Pb2AuUS5 (Cmc21) by r2SCAN+rVV10 => electric field gradient (EFG) V_zz at gold nuclei -21.9 ×10²¹ V/m², η_Q(Au) 0.77, magnitude of the Au quadrupole coupling constant 290 MHz, position of the highest-frequency peak in the gold NQR spectrum 159 MHz